Calculated properties

formula; system; functional; remark; activation barrier (from the adsorbed state) [eV]; transition-state energy (relative to the separated reactants) [eV]; reverse barrier (from the adsorbed products) [eV]; overall barrier (largest rise from any state to a later one, desorption included) [eV]
α-quartz SiO2(10-10) with a vicinal silanol density of 7.6 nm⁻²; "etch step (*O)Si(OH)3 + H2O(g) → *OH + Si(OH)4(g) (H2O breaking the last Si-O back bond; once the site has reacted with 2 H2O), 1.31 nm² cell"; RPBE//r2SCAN+rVV10; r2SCAN+rVV10 missed its lab check on barriers; 1.47; 1.11; 1.23; 1.47